Calculated properties

HSE06 on r2SCAN geometries gives an O atom (bonded to 1 In and 3 Zn at 1.92 to 2.06 Å) in amorphous InGaZnO4 of low density (5.53 g/cm³) (defect-free, quenched sample 6) (remark: such values missed their lab check; a learned potential made the glass; the sign means little, as η is near 1) an oxygen-17 quadrupolar coupling C_Q of -2.18 MHz.